Within r2SCAN, RbKCa2Sb2 in P4mm is found to have an electron band mass of 0.69 mₑ.
FrLi2AgS2 in C2/m, #12 was studied in WC, where its electron band mass equals 0.45 mₑ.
Within r²SCAN+D3(BJ), WSTe in R3m, #160 is found to have an electron band mass of 0.64 mₑ.
Within TASK, a two-dimensional crystal of SnTeS4 in Pmn2_1, #31 (3-layer-thick film) (remark: doubtful) is found to have an electron band mass of 0.35 mₑ.